Calculated properties

[RPBE ΔSCF on r2SCAN+rVV10 geometries] clean NiSi(010) surface (indexed in Pnma with b as the shortest axis), surface Ni atom (bonded to H and 4 Si, and to Si of the adsorbate; 0.3 Å above the adsorbate-free surface's top heavy atom) beside intact adsorbed SiH(NMe2)3, surface coverage 0.89 nm⁻² (remark: its lab check passed, but had no case like this; the thin slab distorts; the surface is metastable, as it has a lower form; at best metastable, as a reacted form is lower): Ni 2p3/2 chemical shift referenced to the substrate's own Ni 2p3/2 line = 0.06 eV